DFT (r2SCAN) run on Fe4Co3 in I4/mmm, neutral Fe vacancy (next to 4 Co and 4 Fe), 35-atom cell finished: mean density of states in a window of roughly ±0.4 eV centred on E_F = 0.349 states/eV per atom, spin polarization around the Fermi energy = -27.09 %, net μ_spin per cell = 81.22 Bohr magnetons, largest local spin magnetic moment μ_spin = 3.075 Bohr magnetons